{"formula": "reaction in water of the OH⁻ anion with the silicon nitride model compound Si(OH)3-NH2 to break the Si–N bond", "case": "explicit solvation by 4 further H2O, 1 mol dm⁻³ etchant, by an associative mechanism", "xc": "ωB97M-V/SMD//B3LYP-D4", "remark": "this method missed its lab check", "Gibbs energy of the reactant complex relative to the separated reactants (25 °C) [kJ/mol]": -6.3, "Gibbs energy of the first transition state relative to the separated reactants (Si-O forms and H transfer, 25 °C) [kJ/mol]": 40.8, "Gibbs energy of the first intermediate relative to the separated reactants (adduct, 25 °C) [kJ/mol]": 9.2, "Gibbs energy of the second transition state relative to the separated reactants (H transfer, 25 °C) [kJ/mol]": 31.3, "Gibbs energy of the second intermediate relative to the separated reactants (adduct, 25 °C) [kJ/mol]": -0.7, "Gibbs energy of the third intermediate relative to the separated reactants (adduct, 25 °C) [kJ/mol]": -11.5}
{"formula": "Si–N bond cleavage in Si(CH2SiH3)(OH)2-NHSiH3 (a cluster model of SiCN) by OH⁻ in aqueous solution", "case": "explicit solvation by 3 further H2O, 1 mol dm⁻³ etchant, by an associative mechanism", "xc": "r2SCAN-D4/SMD//B3LYP-D4", "remark": "this method missed its lab check", "Gibbs energy of the reactant complex relative to the separated reactants (25 °C) [kJ/mol]": -14.5, "Gibbs energy of the first transition state relative to the separated reactants (Si-O forms, 25 °C) [kJ/mol]": 49.4, "Gibbs energy of the intermediate relative to the separated reactants (adduct, 25 °C) [kJ/mol]": 28.2, "Gibbs energy of the second transition state relative to the separated reactants (Si-N breaks and H transfer, 25 °C) [kJ/mol]": 52.1, "Gibbs energy of the product complex relative to the separated reactants (25 °C) [kJ/mol]": -46.2}
{"formula": "the aqueous cleavage of the Si-Si bond of Si(SiH3)(OH)2-SiH3 (a cluster model of silicon) by HO2⁻ (keeping its O-O bond)", "case": "3 further explicit waters, etchant at 1 mol/L, associative path", "xc": "DLPNO-CCSD(T)/CBS//B3LYP-D4 plus ωB97M-V/SMD solvation", "remark": "this method missed its lab check", "Gibbs energy of the reactant complex relative to the separated reactants (25 °C) [kJ/mol]": -14.2, "Gibbs energy of the first transition state relative to the separated reactants (Si-O forms, 25 °C) [kJ/mol]": 16.7, "Gibbs energy of the intermediate relative to the separated reactants (adduct, 25 °C) [kJ/mol]": -4.1, "Gibbs energy of the second transition state relative to the separated reactants (Si-Si breaks and H transfer, 25 °C) [kJ/mol]": 18.7, "Gibbs energy of the product complex relative to the separated reactants (25 °C) [kJ/mol]": -104.8}
{"formula": "Ge-Si bond breaking by F⁻(aq) in SiGe modeled as a GeH(GeH3)2-SiH3 cluster", "case": "reactants plus 3 explicit H2O, etchant conc. 1 M, direct non-adduct route", "xc": "ωB97M-V/SMD//B3LYP-D4", "remark": "this method missed its lab check", "Gibbs energy of the reactant complex relative to the separated reactants (25 °C) [kJ/mol]": 31.7, "Gibbs energy of the first intermediate relative to the separated reactants (with the bond broken and a new group on the center, 25 °C) [kJ/mol]": 164.2, "Gibbs energy of the second intermediate relative to the separated reactants (with the bond broken and a new group on the center, 25 °C) [kJ/mol]": 165.3, "Gibbs energy of the third transition state relative to the separated reactants (H transfer, 25 °C) [kJ/mol]": 174.5, "Gibbs energy of the product complex relative to the separated reactants (25 °C) [kJ/mol]": 60.2}
{"formula": "aqueous reaction Si(OH)3-OH + NH3 (Si-O bond cleavage)", "case": "explicit solvation by 3 further H2O, 1 mol dm⁻³ etchant, by an associative mechanism", "xc": "r2SCAN-D4/SMD//B3LYP-D4", "remark": "this method missed its lab check", "Gibbs energy of the reactant complex relative to the separated reactants (25 °C) [kJ/mol]": 4.3, "Gibbs energy of the first transition state relative to the separated reactants (Si-N forms, 25 °C) [kJ/mol]": 53.6, "Gibbs energy of the first intermediate relative to the separated reactants (adduct, 25 °C) [kJ/mol]": 39.2, "Gibbs energy of the second intermediate relative to the separated reactants (adduct, 25 °C) [kJ/mol]": 94.0, "Gibbs energy of the product complex relative to the separated reactants (25 °C) [kJ/mol]": 44.4}
{"formula": "acid hydrolysis of the Ga–P bond in the GaP cluster model Ga(OH)2(H2O)-PH2 by aqueous H3O⁺", "case": "no further explicit waters, etchant at 1 mol/L, hydrolysis", "xc": "PBE0-D3(BJ)/SMD//B3LYP-D4", "remark": "this method missed its lab check; includes the metal's uptake of water; the metal may hold too few waters; with so few waters the separated reactants lie too high, so the etchant seems too reactive", "Gibbs energy of the reactant complex relative to the separated reactants (25 °C) [kJ/mol]": -68.3, "Gibbs energy of the first transition state relative to the separated reactants (2 H transfers, 25 °C) [kJ/mol]": 2.6, "Gibbs energy of the intermediate relative to the separated reactants (with the bond whole and no new group other than water on the metal, 25 °C) [kJ/mol]": -53.4, "Gibbs energy of the second transition state relative to the separated reactants (Ga-P breaks, 25 °C) [kJ/mol]": -36.3, "Gibbs energy of the product complex relative to the separated reactants (25 °C) [kJ/mol]": -44.9}
{"formula": "HF-induced splitting of Si(OSiH3)(OH)F-OSiH3 (SiO2 model cluster) at its Si–O bond under aqueous conditions", "case": "explicit solvation by 3 further H2O, 1 mol dm⁻³ etchant, by an associative mechanism", "xc": "ωB97M-V/SMD//B3LYP-D4", "remark": "this method missed its lab check", "Gibbs energy of the reactant complex relative to the separated reactants (25 °C) [kJ/mol]": 22.7, "Gibbs energy of the first transition state relative to the separated reactants (Si-F forms and 2 H transfers, 25 °C) [kJ/mol]": 44.7, "Gibbs energy of the first intermediate relative to the separated reactants (adduct, 25 °C) [kJ/mol]": 24.5, "Gibbs energy of the second transition state relative to the separated reactants (H transfer, 25 °C) [kJ/mol]": 36.5, "Gibbs energy of the second intermediate relative to the separated reactants (adduct, 25 °C) [kJ/mol]": 36.0, "Gibbs energy of the third transition state relative to the separated reactants (Si-O breaks, 25 °C) [kJ/mol]": 40.1}
{"formula": "Si-N bond-breaking reaction in wet etching of silicon nitride by aqueous F⁻ (cluster model Si(NHSiH3)2(NH2)-NH2)", "case": "explicit solvation by 3 further H2O, 1 mol dm⁻³ etchant, by an associative mechanism", "xc": "PBE0-D3(BJ)/SMD//B3LYP-D4", "remark": "this method missed its lab check", "Gibbs energy of the reactant complex relative to the separated reactants (25 °C) [kJ/mol]": 20.0, "Gibbs energy of the first transition state relative to the separated reactants (Si-F forms, 25 °C) [kJ/mol]": 58.5, "Gibbs energy of the first intermediate relative to the separated reactants (adduct, 25 °C) [kJ/mol]": 47.8, "Gibbs energy of the second intermediate relative to the separated reactants (adduct, 25 °C) [kJ/mol]": 32.9, "Gibbs energy of the third transition state relative to the separated reactants (Si-N breaks, 25 °C) [kJ/mol]": 60.7, "Gibbs energy of the product complex relative to the separated reactants (25 °C) [kJ/mol]": 2.4}
{"formula": "the aqueous cleavage of the Ge-O bond of GeH2(GeH3)-OH (a cluster model of germanium) by HF2⁻", "case": "3 further explicit waters, etchant at 1 mol/L, associative path", "xc": "PBE0-D3(BJ)/SMD//B3LYP-D4", "remark": "this method missed its lab check", "Gibbs energy of the reactant complex relative to the separated reactants (25 °C) [kJ/mol]": 18.0, "Gibbs energy of the intermediate relative to the separated reactants (adduct, 25 °C) [kJ/mol]": 31.5, "Gibbs energy of the product complex relative to the separated reactants (25 °C) [kJ/mol]": 17.0}
{"formula": "Si–O bond cleavage in Si(OH)2F-OSiH3 (a cluster model of SiO2) by aqueous NH2OH attacking through its O atom", "case": "explicit solvation by 3 further H2O, 1 mol dm⁻³ etchant, by an associative mechanism", "xc": "ωB97M-V/SMD//B3LYP-D4", "remark": "this method missed its lab check", "Gibbs energy of the reactant complex relative to the separated reactants (25 °C) [kJ/mol]": 17.7, "Gibbs energy of the first transition state relative to the separated reactants (Si-O forms, 25 °C) [kJ/mol]": 38.2, "Gibbs energy of the first intermediate relative to the separated reactants (adduct, 25 °C) [kJ/mol]": 14.0, "Gibbs energy of the second transition state relative to the separated reactants (H transfer, 25 °C) [kJ/mol]": 69.1, "Gibbs energy of the second intermediate relative to the separated reactants (adduct, 25 °C) [kJ/mol]": 67.0, "Gibbs energy of the third transition state relative to the separated reactants (Si-O breaks, 25 °C) [kJ/mol]": 72.9}
{"formula": "the aqueous cleavage of the Si-O bond of Si(OSiH3)2(SiH3)-OSiH3 (a cluster model of silicon's native oxide) by HF with H3O⁺", "case": "3 further explicit waters, etchant at 1 mol/L, its parts already together, associative path", "xc": "ωB97M-V/C-PCM//B3LYP-D4", "remark": "this method missed its lab check", "Gibbs energy of the reactant complex relative to the separated reactants (25 °C) [kJ/mol]": 43.9, "Gibbs energy of the first transition state relative to the separated reactants (Si-F forms and 3 H transfers, 25 °C) [kJ/mol]": 72.8, "Gibbs energy of the first intermediate relative to the separated reactants (adduct, 25 °C) [kJ/mol]": 52.6, "Gibbs energy of the second intermediate relative to the separated reactants (adduct, 25 °C) [kJ/mol]": 52.1, "Gibbs energy of the second transition state relative to the separated reactants (Si-O breaks, 25 °C) [kJ/mol]": 59.0, "Gibbs energy of the product complex relative to the separated reactants (25 °C) [kJ/mol]": 28.1}
{"formula": "Si-N bond breaking by F⁻(aq) in SiBN modeled as a Si(OH)3-NHBH2 cluster", "case": "explicit solvation by 3 further H2O, 1 mol dm⁻³ etchant, by an associative mechanism", "xc": "LC-ωPBE-D3(BJ)/SMD//B3LYP-D4", "remark": "this method missed its lab check", "Gibbs energy of the reactant complex relative to the separated reactants (25 °C) [kJ/mol]": 14.6, "Gibbs energy of the first transition state relative to the separated reactants (Si-F forms, 25 °C) [kJ/mol]": 48.6, "Gibbs energy of the intermediate relative to the separated reactants (adduct, 25 °C) [kJ/mol]": 39.0, "Gibbs energy of the second transition state relative to the separated reactants (Si-N breaks and H transfer, 25 °C) [kJ/mol]": 111.2, "Gibbs energy of the product complex relative to the separated reactants (25 °C) [kJ/mol]": -8.5}
{"formula": "the aqueous cleavage of the Si-N bond of Si(OH)3-NHSiH3 (a cluster model of silicon nitride) by HF", "case": "3 further explicit waters, etchant at 1 mol/L, associative path", "xc": "LC-ωPBE-D3(BJ)/SMD//B3LYP-D4", "remark": "this method missed its lab check", "Gibbs energy of the reactant complex relative to the separated reactants (25 °C) [kJ/mol]": 19.7, "Gibbs energy of the first transition state relative to the separated reactants (Si-F forms, 25 °C) [kJ/mol]": 49.3, "Gibbs energy of the intermediate relative to the separated reactants (adduct, 25 °C) [kJ/mol]": -11.3, "Gibbs energy of the second transition state relative to the separated reactants (Si-N breaks, 25 °C) [kJ/mol]": 2.3, "Gibbs energy of the product complex relative to the separated reactants (25 °C) [kJ/mol]": -32.6}
{"formula": "Si–O bond cleavage in Si(OH)2F-OSi(OH)3 (a cluster model of SiO2) by OH⁻ in aqueous solution", "case": "explicit solvation by 2 further H2O, 1 mol dm⁻³ etchant, by an associative mechanism", "xc": "LC-ωPBE-D3(BJ)/SMD//B3LYP-D4", "remark": "this method missed its lab check", "Gibbs energy of the reactant complex relative to the separated reactants (25 °C) [kJ/mol]": -40.6, "Gibbs energy of the first transition state relative to the separated reactants (Si-O forms and H transfer, 25 °C) [kJ/mol]": -7.7, "Gibbs energy of the intermediate relative to the separated reactants (adduct, 25 °C) [kJ/mol]": -48.0, "Gibbs energy of the second transition state relative to the separated reactants (Si-O breaks, 25 °C) [kJ/mol]": -3.9, "Gibbs energy of the product complex relative to the separated reactants (25 °C) [kJ/mol]": -27.7}
{"formula": "Si–Si bond rupture in aqueous medium with OH⁻ as the etching species (silicon represented by the cluster Si(SiH3)2F–SiH3)", "case": "explicit solvation by 3 further H2O, 1 mol dm⁻³ etchant, by an associative mechanism", "xc": "PBE0-D3(BJ)/SMD//B3LYP-D4", "remark": "this method missed its lab check", "Gibbs energy of the reactant complex relative to the separated reactants (25 °C) [kJ/mol]": 22.3, "Gibbs energy of the first intermediate relative to the separated reactants (adduct, 25 °C) [kJ/mol]": -2.8, "Gibbs energy of the second intermediate relative to the separated reactants (with the bond broken and a new group on the center, 25 °C) [kJ/mol]": 11.9, "Gibbs energy of the third transition state relative to the separated reactants (H transfer, 25 °C) [kJ/mol]": 16.6, "Gibbs energy of the product complex relative to the separated reactants (25 °C) [kJ/mol]": -84.5}
{"formula": "hydrolytic cleavage of the Si–Br bond in SiH3-Br in liquid water", "case": "associative pathway in pure water, 3 extra explicit H2O", "xc": "r2SCAN-D4/SMD//B3LYP-D4", "remark": "this method missed its lab check", "Gibbs energy of the reactant complex relative to the separated reactants (25 °C) [kJ/mol]": 20.6, "Gibbs energy of the intermediate relative to the separated reactants (adduct, 25 °C) [kJ/mol]": 3.0, "Gibbs energy of the second transition state relative to the separated reactants (Si-Br breaks and H transfer, 25 °C) [kJ/mol]": 5.5, "Gibbs energy of the product complex relative to the separated reactants (25 °C) [kJ/mol]": -30.6}